Computed values

Calculations on Ba2Mg2Al15 [R-3m] with r²SCAN (remark: metallic, and in good metals electrons carry most of the heat) yield a Pugh's ratio B/G of 1.79, a longitudinal elastic wave velocity (vl) of 5.78 km s⁻¹, a speed of sound (transverse waves) of 3.27 km s⁻¹, a vm of 3.64 km s⁻¹, a Debye temperature θD of 399 K and a κ_min of 0.93 W m-1 K-1.